First-principles data

formula & case & theory & remark & result \\
\hline
gas-phase reaction SbH2(OiPr) → SbH3 + Me2CO & - & transition-state theory on PBE0-D3(BJ) & not checked against measurements & log10 of the first-order rate coefficient at the high-pressure limit, in s⁻¹, at 200 °C -9.9; log10 of the first-order rate coefficient at the high-pressure limit, in s⁻¹, at 300 °C -5.9; log10 of the first-order rate coefficient at the high-pressure limit, in s⁻¹, at 400 °C -3.0 \\
bare, unpassivated (110) RuAl & surface Ru atom (bonded to 6 Al and 4 Ru, and to N of the adsorbate; 0.1 Å above the adsorbate-free surface's top heavy atom) beside intact adsorbed NH3, surface concentration Γ = 1.00 nm⁻² & r2SCAN on r2SCAN+rVV10 geometries & - & ground-state Bader charge of Ru -1.51 e; Bader charge of Ru with the core hole (hole charge included) -1.37 e \\